Computed values

With SevenNet-l3i5 (machine-learned potential), we obtain for Co substituting for Pd in PdSe2 (Pa-3) (1 in 8) a substitution energy of 0.05 eV.

With PET-OMat-S (machine-learned potential), we obtain for S substituting for Se (site 1 of 3) in Bi2TeSe (P3m1) (1 in 9) (remark: doubtful: it includes the strain energy of another functional's geometry) a substitution energy of 0.16 eV.